Simulation summary

Task: estimate the derived from the RPA on formation and cohesion (on PBEsol's orbitals) result for BaBi3 (#221).
Answer: compound formation energy per bismuth atom in the random phase approximation -0.74 eV